Calculated properties

HSE06-D3(BJ)//r2SCAN+rVV10 run on amorphous SiO2 with 4.1 OH per nm², inhibitor layer of trimethoxy(phenyl)silane (bound by SiPh(OMe)3 + H* → SiC8H11O2* + CH4O), 1.45 nm² cell (remark: r2SCAN+rVV10 missed its lab check on layers' densities and losses; one patch of a glass that a learned potential made; the slab has a lower form; this layer may not form) finished: areal density at saturation (limit: no sites left, or further molecules bound more than 0.5 eV less strongly than the first) = 2.1 molecules per nm²